First-principles data

Fr2BaSrF6 (space group Fm-3m), +2% biaxial strain in the (111) plane / PET-MAD-S 1.6 (machine-learned potential) / volume 25 Å³ per atom
LaLuO3 (space group Pnma) / HSE06 / calculated band gap 6.4 eV [lab value: optical gap = 5.6 eV (perovskite)]
tetragonal BaO2 / PBEsol / calculated band gap 2.1 eV
ordered In0.5Ga0.5Te (space group P3m1), (0001) in-plane biaxial strain of -1.2% / HSEsol / calculated band gap 1.0 eV